Simulation summary

We ran r2SCAN meta-GGA on a Ga atom (neighbours O at 1.82, 1.83, 1.88 and 1.88 Å; nearest metal Ga at 3.00 Å) in a-InGaZnO4 (cooling rate 3 K/ps) (undefected host, quenched structure no. 4) (remark: not checked against measurements; a learned potential made the glass) and found that its initial-state Ga 1s core-level binding energy shift relative to the Ga average in the defect-free film is 0.06 eV.
We ran r2SCAN meta-GGA on a Ga atom (neighbours O at 1.91, 1.92, 2.02, 2.09 and 2.25 Å; H at 1.66 Å; nearest metal Ga at 3.02 Å; 1.66 Å from the defect) at interstitial H (charge -1; as H on metal; nearest metals Ga at 1.7 Å, In at 2.3 Å, Ga at 2.5 Å, In at 2.8 Å and In at 3.1 Å) in amorphous In-Ga-O with In:Ga = 1:5 (remark: not checked against measurements; a learned potential made the glass; usually not the lowest form at this charge; without the cell's charged background, about 0.2 eV higher per unit of positive charge; with the core hole its sign may differ) and found that its initial-state Ga 1s core-level binding energy shift relative to the Ga average in the defect-free film is -0.32 eV and its initial-state ΔBE(Ga 1s) vs. the same atom without the defect is -0.46 eV.
We ran r2SCAN meta-GGA on a Ga atom (bonded to 4 O; 3.92 Å from the defect) at interstitial H (charge -1; as H on metal; nearest metals Zn at 1.9 Å, In at 1.9 Å, Ga at 2.6 Å, In at 2.8 Å and Zn at 2.8 Å) in amorphous In-Ga-Zn oxide (In:Ga:Zn = 1:3:2) (remark: not checked against measurements; a learned potential made the glass; usually not the lowest form at this charge; includes a lasting rearrangement of the glass; without the cell's charged background, about 0.2 eV higher per unit of positive charge; with the core hole its sign may differ) and found that its initial-state Ga 1s core-level binding energy shift relative to the Ga average in the defect-free film is -0.28 eV and its initial-state ΔBE(Ga 1s) vs. the same atom without the defect is -0.03 eV.
When a Ga atom (bonded to 5 O; to 4 O without the defect; 3.85 Å from the defect) at interstitial H (charge -1; as a hydroxyl; nearest metals In at 2.4 Å, Zn at 2.5 Å, In at 2.5 Å, In at 2.8 Å and In at 2.9 Å) in amorphous oxide with a metal composition of In:Ga:Zn = 4:1:1 is calculated with r2SCAN meta-GGA (remark: not checked against measurements; a learned potential made the glass; metals trap two of the electrons, and in HSE06 such forms are almost never as stable as charge +1; includes a lasting rearrangement of the glass; without the cell's charged background, about 0.2 eV higher per unit of positive charge; with the core hole its sign may differ), the initial-state Ga 1s core-level binding energy shift relative to the Ga average in the defect-free film is 0.09 eV and the initial-state ΔBE(Ga 1s) vs. the same atom without the defect is -0.06 eV.
We ran r2SCAN meta-GGA on a Ga atom (bonded to 5 O; 3.24 Å from the defect) at interstitial H (charge -1; as a hydroxyl; nearest metals Ga at 2.4 Å, Ga at 2.4 Å, Ga at 2.5 Å, Ga at 2.8 Å and Ga at 3.2 Å) in amorphous form of Ga2O3 (remark: not checked against measurements; a learned potential made the glass; metals trap two of the electrons, and in HSE06 such forms are almost never as stable as charge +1; includes a lasting rearrangement of the glass; without the cell's charged background, about 0.2 eV higher per unit of positive charge; with the core hole its sign may differ) and found that its initial-state Ga 1s core-level binding energy shift relative to the Ga average in the defect-free film is 0.01 eV and its initial-state ΔBE(Ga 1s) vs. the same atom without the defect is 0.02 eV.
We ran r2SCAN meta-GGA on a Ga atom (bonded to 5 O; to 4 O without the defect; 2.64 Å from the defect) at interstitial H (charge -1; as a hydroxyl; nearest metals Ga at 2.5 Å, Ga at 2.6 Å, In at 2.8 Å, Ga at 3.1 Å and Ga at 3.1 Å) in amorphous oxide with a metal composition of In:Ga:Zn = 2:1:1 (remark: not checked against measurements; a learned potential made the glass; it may ionize in a larger cell; metals trap two of the electrons, and in HSE06 such forms are almost never as stable as charge +1; includes a lasting rearrangement of the glass; without the cell's charged background, about 0.2 eV higher per unit of positive charge; with the core hole its sign may differ) and found that its initial-state Ga 1s core-level binding energy shift relative to the Ga average in the defect-free film is 0.34 eV and its initial-state ΔBE(Ga 1s) vs. the same atom without the defect is 0.13 eV.
We ran r2SCAN meta-GGA on a Ga atom (bonded to 5 O; 3.81 Å from the defect) at interstitial H (charge -1; as H on metal; nearest metals Ga at 1.6 Å, Ga at 2.4 Å, Ga at 2.9 Å, Ga at 3.0 Å and Zn at 3.1 Å) in amorphous Ga-Zn-O with Ga:Zn = 5:1 (remark: not checked against measurements; a learned potential made the glass; usually not the lowest form at this charge; without the cell's charged background, about 0.2 eV higher per unit of positive charge; with the core hole its sign may differ) and found that its initial-state Ga 1s core-level binding energy shift relative to the Ga average in the defect-free film is 0.02 eV and its initial-state ΔBE(Ga 1s) vs. the same atom without the defect is 0.01 eV.
When a Ga atom (bonded to 4 O; 2.86 Å from the defect) at an O vacancy (charge +2; the missing O was bonded to 1 Ga and 2 Zn; nearest metals Zn at 2.5 Å, Zn at 2.5 Å, Ga at 2.9 Å, Ga at 3.1 Å and Ga at 3.4 Å) in amorphous Ga-Zn oxide (Ga:Zn = 1:2) is calculated with r2SCAN meta-GGA (remark: not checked against measurements; a learned potential made the glass; includes a lasting rearrangement of the glass; without the cell's charged background, about 0.2 eV higher per unit of positive charge; with the core hole its sign may differ), the initial-state Ga 1s core-level binding energy shift relative to the Ga average in the defect-free film is 0.36 eV and the initial-state ΔBE(Ga 1s) vs. the same atom without the defect is 0.62 eV.
We ran r2SCAN meta-GGA on a Ga atom (neighbours O at 1.82, 1.87 and 1.89 Å; H at 1.57 Å; nearest metal Ga at 2.85 Å; 1.57 Å from the defect) at an O vacancy holding one H (charge +1; as H on metal; the missing O was bonded to 2 Ga and 1 Zn; nearest metals Ga at 1.8 Å, Zn at 2.0 Å, Ga at 2.5 Å, Zn at 3.1 Å and Ga at 3.3 Å) in amorphous Ga-Zn-O with Ga:Zn = 2:1 (remark: not checked against measurements; a learned potential made the glass; without the cell's charged background, about 0.2 eV higher per unit of positive charge; with the core hole its sign may differ) and found that its initial-state Ga 1s core-level binding energy shift relative to the Ga average in the defect-free film is 0.16 eV and its initial-state ΔBE(Ga 1s) vs. the same atom without the defect is 0.27 eV.
When a Ga atom (bonded to 4 O; 3.15 Å from the defect) at interstitial H (charge -1; as a hydroxyl; nearest metals In at 2.4 Å, In at 2.7 Å, In at 2.7 Å, In at 2.8 Å and In at 3.0 Å) in amorphous In-Ga-O with In:Ga = 1:2 is calculated with r2SCAN meta-GGA (remark: not checked against measurements; a learned potential made the glass; it may ionize in a larger cell; metals trap two of the electrons, and in HSE06 such forms are almost never as stable as charge +1; includes a lasting rearrangement of the glass; without the cell's charged background, about 0.2 eV higher per unit of positive charge; with the core hole its sign may differ), the initial-state Ga 1s core-level binding energy shift relative to the Ga average in the defect-free film is 0.11 eV and the initial-state ΔBE(Ga 1s) vs. the same atom without the defect is -0.05 eV.
When a Ga atom (neighbours O at 1.83, 1.83 and 1.86 Å; H at 1.63 Å; nearest metal Zn at 3.02 Å; 1.63 Å from the defect) at an O vacancy holding one H (charge +1; as H on metal; the missing O was bonded to 1 Ga and 2 Zn; nearest metals Ga at 1.8 Å, Zn at 1.9 Å, Zn at 2.3 Å, Zn at 2.6 Å and Ga at 3.3 Å) in amorphous oxide with a metal composition of In:Ga:Zn = 1:3:6 is calculated with r2SCAN meta-GGA (remark: not checked against measurements; a learned potential made the glass; without the cell's charged background, about 0.2 eV higher per unit of positive charge; with the core hole its sign may differ), the initial-state Ga 1s core-level binding energy shift relative to the Ga average in the defect-free film is 0.69 eV and the initial-state ΔBE(Ga 1s) vs. the same atom without the defect is 0.74 eV.